Calculated properties

At the r2SCAN level, the hydrogen–phosphorus complex (Hᵢ–P_{Si}) in 4H-SiC (P6₃mc) (at the h site of Si, total magnetic moment 1 μ_B for q = +1 and 0 μ_B for q = 0, metastable configuration for q = +1) (remark: one charge is never the lowest (negative U); such barriers missed their lab check, and real ones can be far lower) shows a classical capture barrier from the configuration-coordinate curves (electron capture at charge +1) of 1.89 eV and a classical capture barrier from the configuration-coordinate curves (hole capture at charge 0) of 0.07 eV. At the r2SCAN level, Pt on Si's site next to Sb on Si's site in diamond cubic Si (Fd-3m) (net spin 0 μB at charge +1 and 1 μB at charge 0) (remark: the carrier changes its orbital on the way; from an extrapolated curve; such barriers missed their lab check, and real ones can be far lower) shows a classical capture barrier from the configuration-coordinate curves (electron capture at charge +1) of 0.19 eV. According to DD-r2SCAN, a substitutional nitrogen impurity at the oxygen site (N_{O}) in theta-Al₂O₃ (O site, CN = 3 (Al), d_avg = 1.79 Å, M = 0 μB (q = +1), 1 μB (q = 0)) (remark: a lower electronic state was found; such barriers missed their lab check, and real ones can be far lower) has a classical capture barrier from the configuration-coordinate curves (hole capture at charge 0) of 0.01 eV. At the HSE06 level, the hydrogen–niobium complex (Hᵢ–Nb_{Hf}) in baddeleyite-type HfO₂ (total magnetic moment 0 μB for q = +2 and 1 μB for q = +1, metastable configuration at q = +1) (remark: the pair isn't bound at some charges; the host also self-traps holes; such barriers missed their lab check, and real ones can be far lower) shows a classical capture barrier from the configuration-coordinate curves (hole capture at charge +1) of 2.13 eV and a Marcus capture barrier (hole capture at charge +1) of 1.92 eV.